* BaReH9 in P6_3/mmc: r2SCAN electron mass (in the ab plane) 2.2 m_e, electron mass (along c) 0.88 m_e